Calculated properties

Task: estimate the HSE06 result for W on Hf's site next to Y on Hf's site in monoclinic HfO2 (space group P21/c) (charge -1, spin 1, about C1 symmetry, nucleus: Hf with 7 O at 2.05 to 2.25 Å, 3.41 Å from the atom with the most spin) (remark: hardly checked against measurements for such a metal; the isotropic part lacks core polarization).
Answer: smallest-magnitude principal value of the ¹⁷⁷Hf hyperfine tensor 7.16 MHz, ¹⁷⁷Hf principal hyperfine coupling constant (middle by magnitude) 7.64 MHz and largest-magnitude principal value of the ¹⁷⁷Hf hyperfine tensor 8.08 MHz

Q: What does HSE06 give for Au at an interstitial site in cristobalite-like GeSe₂ (space group I4̄2d, No. 122) (atoms exchanged with reservoirs of the pure elements) (remark: a lower state may be missing; not checked against measurements)?
A: The defect formation enthalpy with the Fermi energy at midgap is 0.68 eV, the equilibrium charge state for a mid-gap Fermi level is 1 e, the defect formation energy at the valence band maximum (q = +1) is -0.54 eV and the defect formation energy at the valence band maximum (q = 0) is 1.54 eV.